compound; system; method; remark; result
heavily thallium-doped 3C-SiC (F-43m) with 1.56% carbon-site substitution (7.6×10²⁰ cm⁻³); periodic array of neutral dopants, at the undoped r2SCAN lattice, no spin-orbit coupling; LAK on r2SCAN geometries; not checked against measurements; "calculated mean energy of the lowest minority-channel dopant-induced gap band relative to the valence-band maximum 1.68 eV; calculated minimum energy of the lowest spin-minority impurity band in the band gap, measured from the valence band maximum 1.54 eV; calculated top of the lowest minority-spin impurity band in the gap above the valence band edge 1.97 eV; fractional occupancy of the lowest in-gap impurity band in the minority spin channel 99 %; localisation on the Tl atom of the lowest minority-spin in-gap impurity band 30 %; projected weight on the thallium dopant's neighbours of the lowest minority-spin impurity band in the band gap 27 %"
BN in the cubic F-43m structure with 1.56% of the N atoms replaced by Si (1.3×10²¹ cm⁻³); periodic array of neutral dopants, at the undoped r2SCAN lattice, site symmetry 3m, no spin-orbit coupling; HSE06 on r2SCAN geometries; "not checked against measurements; another form is close in energy, and other methods may prefer it"; "calculated mean energy of the lowest minority-channel dopant-induced gap band relative to the valence-band maximum 1.74 eV; calculated minimum energy of the lowest spin-minority impurity band in the band gap, measured from the valence band maximum 1.51 eV; calculated top of the lowest minority-spin impurity band in the gap above the valence band edge 1.97 eV; fractional occupancy of the lowest in-gap impurity band in the minority spin channel 100 %; localisation on the Si atom of the lowest minority-spin in-gap impurity band 27 %; projected weight on the silicon dopant's neighbours of the lowest minority-spin impurity band in the band gap 33 %"